Calculated properties

crystal  case  method  remark  result
the aqueous cleavage of the Ge-H bond of GeH2(SiH3)-H (a cluster model of SiGe) by HF with H3O⁺  3 further explicit waters, etchant at 1 mol/L, its parts already together, direct path with no adduct  PBE0-D3(BJ)/SMD//B3LYP-D4  this method missed its lab check; the change with temperature is unreliable; ωB97M-V's barriers for Ge and SiGe are far above those from measured etch rates  log10(k_Eyring/s⁻¹) per bond at 80 °C with 1 mol/L pre-associated etchant -7.8
Si–O bond cleavage in Si(OH)3-OSiH3 (a cluster model of SiO2) by H3PO4 in aqueous solution  associative pathway, 6 additional explicit waters, etchant concentration 1 mol/L  r2SCAN-D4/SMD//B3LYP-D4  this method missed its lab check; the change with temperature is unreliable  lg(k/s⁻¹) per bond from Eyring theory at 80 °C and c(etchant) = 1 mol/L 1.3; lg(k/s⁻¹) per bond from Eyring theory at 160 °C and c(etchant) = 1 mol/L 1.6
the aqueous cleavage of the Ge-O bond of Ge(GeH3)3-OH (a cluster model of germanium) by H3PO4  3 further explicit waters, etchant at 1 mol/L, associative path  ωB97M-V/C-PCM//B3LYP-D4  this method missed its lab check; rough, as its top isn't a saddle  lg(k/s⁻¹) per bond from Eyring theory at 25 °C and c(etchant) = 1 mol/L 1.3
hydrolysis of the Si–O bond of Si(OH)3-OH in aqueous solution  no explicit water beyond the model, etchant concentration 1 mol·L⁻¹, associative mechanism  r2SCAN-D4/SMD//B3LYP-D4  this method missed its lab check; the change with temperature is unreliable  lg(k/s⁻¹) per bond from Eyring theory in pure H2O at 80 °C -7.3; lg(k/s⁻¹) per bond from Eyring theory in pure H2O at 160 °C -4.6
Si-N bond breaking by H2O (aqueous, Si3N4 cluster model SiF3-NHSiH3)  extra explicit H2O: 2, medium: pure water, mechanism: associative  DLPNO-CCSD(T)/CBS//B3LYP-D4 plus ωB97M-V/SMD solvation  this method missed its lab check; the change with temperature is unreliable; ωB97M-V's Si-N barriers are far below those from measured etch rates  lg(k/s⁻¹) per bond from Eyring theory in pure H2O at 80 °C 3.6; lg(k/s⁻¹) per bond from Eyring theory in pure H2O at 160 °C 3.8
aqueous cleavage of the Si-Si bond of Si(OSiH3)(SiH3)(OH)-SiH3 (a cluster model of silicon with oxygen) by F⁻  associative pathway, 3 additional explicit waters, etchant concentration 1 mol/L  DLPNO-CCSD(T)/CBS//B3LYP-D4 plus ωB97M-V/SMD solvation  this method missed its lab check; the change with temperature is unreliable  lg(k/s⁻¹) per bond from Eyring theory at 80 °C and c(etchant) = 1 mol/L 4.1
Mo-N bond-breaking reaction in wet etching of an oxidized molybdenum nitride surface (modeled as the cluster MoO2(OH)-NHMoO2OH) by aqueous HCl  explicit solvation by 3 extra waters, 1 molar etchant in preassociated form, bond from metal to entering group formed first  LC-ωPBE-D3(BJ)/SMD//B3LYP-D4  this method missed its lab check; the change with temperature is unreliable; the metal has fewer neighbors than in many solids, so may react far more easily than its film; the metal may hold too few waters; ωB97M-V's barriers on metals are below measured ones; forms with a further bridge, which can be much lower, were left out  log10(k_Eyring/s⁻¹) per bond at 80 °C with 1 mol/L pre-associated etchant 8.9
Si–N bond cleavage in SiF3-N(CH3)2 (a cluster model of SiCN) by H3PO4 in aqueous solution  associative pathway, 3 additional explicit waters, etchant concentration 1 mol/L  PBE0-D3(BJ)/SMD//B3LYP-D4  this method missed its lab check; the change with temperature is unreliable; another path, with a much lower barrier, may be taken instead; rough, as its top isn't a saddle; ωB97M-V's Si-N barriers are far below those from measured etch rates  lg(k/s⁻¹) per bond from Eyring theory at 80 °C and c(etchant) = 1 mol/L 3.7; lg(k/s⁻¹) per bond from Eyring theory at 160 °C and c(etchant) = 1 mol/L 5.6
attack of HF(aq) that breaks the Si–N bond of Si(OH)3-NH2 (a cluster representing silicon nitride)  associative pathway, 4 additional explicit waters, etchant concentration 1 mol/L  DLPNO-CCSD(T)/CBS//B3LYP-D4 plus ωB97M-V/SMD solvation  this method missed its lab check; the change with temperature is unreliable; ωB97M-V's Si-N barriers are far below those from measured etch rates  lg(k/s⁻¹) per bond from Eyring theory at 80 °C and c(etchant) = 1 mol/L 9.0
Ge-N scission by OH⁻ at an oxidized Ge nitride surface (aqueous, cluster model GeF3-NH2)  associative pathway, 3 additional explicit waters, etchant concentration 1 mol/L  DLPNO-CCSD(T)/CBS//B3LYP-D4 plus ωB97M-V/SMD solvation  this method missed its lab check; the change with temperature is unreliable  lg(k/s⁻¹) per bond from Eyring theory at 80 °C and c(etchant) = 1 mol/L 5.6
the aqueous cleavage of the Ge-Si bond of Ge(OH)2-Si on an edge of a ten-atom cage cut from silicon and capped with H, as on a (100) face, with Si elsewhere (a cluster model of SiGe) by HF2⁻  3 further explicit waters, etchant at 1 mol/L, associative path  ωB97M-V/C-PCM//B3LYP-D4  this method missed its lab check; the change with temperature is unreliable; ωB97M-V's barriers for Ge and SiGe are far above those from measured etch rates  lg(k/s⁻¹) per bond from Eyring theory at 80 °C and c(etchant) = 1 mol/L -6.5
aqueous oxidation of the Ge-H bond in GeH3-H by H2O2 with HCl  +3 explicit H2O, [preassociated etchant] = 1 M, one-step oxidation  r2SCAN-D4/SMD//B3LYP-D4  this method missed its lab check; the change with temperature is unreliable; B3LYP-D4 and ωB97M-V disagree, so the saddle may be misplaced; ωB97M-V's barriers for Ge and SiGe are far above those from measured etch rates  log10(k_Eyring/s⁻¹) per bond at 80 °C with 1 mol/L pre-associated etchant 0.4
aqueous cleavage of the Si-O bond of Si(OH)2-O in the ring Si(OH)2O(SiH2O)3 (a cluster model of SiO2) by OH⁻ with N(CH3)4⁺  microsolvated by 3 additional H2O, c(preassociated etchant) = 1 mol/L, associative path  ωB97M-V/C-PCM//B3LYP-D4  this method missed its lab check; the change with temperature is unreliable  log10(k_Eyring/s⁻¹) per bond at 80 °C with 1 mol/L pre-associated etchant 5.6
Si–N bond cleavage in Si(OH)3-N(CH3)SiH3 (a cluster model of SiCN) by H3PO4 in aqueous solution  associative pathway, 3 additional explicit waters, etchant concentration 1 mol/L  ωB97M-V/C-PCM//B3LYP-D4  this method missed its lab check; the change with temperature is unreliable; ωB97M-V's Si-N barriers are far below those from measured etch rates  lg(k/s⁻¹) per bond from Eyring theory at 80 °C and c(etchant) = 1 mol/L 6.8; lg(k/s⁻¹) per bond from Eyring theory at 160 °C and c(etchant) = 1 mol/L 5.8
the aqueous cleavage of the Si-Si bond of Si(OH)3-SiH2F (a cluster model of silicon) by OH⁻  3 further explicit waters, etchant at 1 mol/L, associative path  ωB97M-V/C-PCM//B3LYP-D4  this method missed its lab check; the change with temperature is unreliable  lg(k/s⁻¹) per bond from Eyring theory at 80 °C and c(etchant) = 1 mol/L 5.7
neutral Y–O bond hydrolysis in Y(OH)F(H2O)–OY(OH)2(H2O) (Y2O3 cluster model) in water  hydrolysis in pure water, 3 additional explicit water molecules  ωB97M-V/C-PCM//B3LYP-D4  this method missed its lab check; the change with temperature is unreliable; the metal has fewer neighbors than in many solids, so may react far more easily than its film; the metal may hold too few waters; ωB97M-V's barriers on metals are below measured ones; forms with a further bridge, which can be much lower, were left out  lg(k/s⁻¹) per bond from Eyring theory in pure H2O at 80 °C 5.4; lg(k/s⁻¹) per bond from Eyring theory in pure H2O at 160 °C 6.5